Computed values

At the DFT-PBEsol level, Si solute atom at the [1-10]-axis Σ3 symmetric tilt CSL boundary on the (111) plane of bcc Ta (solute coverage of one atom per 0.76 nm²) (remark: the same calculation in r2SCAN missed its lab check) shows a minimum segregation energy over all sites, relative to a substitutional site in bulk Ta (negative if bound) of -1.63 eV.